DFT results

We ran MS2 on K2NiF4-type O₄Sr₂Zr (at 8 GPa) (remark: doubtful) and found that its electron effective mass m* is 0.50 m_0.
We ran optB88-vdW on hexagonal AlAsC₂Ti₄ in P6̄m2 (remark: doubtful: it includes the strain energy of another functional's geometry) and found that its heat of formation is -0.86 eV atom⁻¹.